Computed values

Formula  Symmetry  Method  Remark  Energy of mixing from Cd2Zn2STe3 and Cd2Mg2STe3 in the P3m1 structure [meV/atom]
Cd$_4$Mg$_3$ZnS$_2$Te$_6$  Cm, no. 8  BEEF-vdW  doubtful: it includes the strain energy of another functional's geometry  -19.92